{"formula": "4H-silicon carbide", "case": "Nb atom occupying a Si lattice site, 4H polytype, charge -1, spin 1, on the quasi-cubic site of Si, about C3v symmetry, nucleus: Si with 4 C at 1.83 to 1.90 Å, 3.13 Å from the atom with the most spin, mean of 6 alike", "xc": "HSE06 hybrid DFT", "remark": "the isotropic part lacks core polarization", "²⁹Si Fermi contact term [MHz]": -21.7, "b(²⁹Si) (A∥ = a + 2b) [MHz]": -1.11}